rMS-RPBEl predicts that the point defect O_i (q = 0) in intermetallic Mg3PtPd2Zn3 (No. 189) (27-atom simulation cell) has a density of states within about 0.4 eV of the Fermi level of 0.297 states/eV per atom.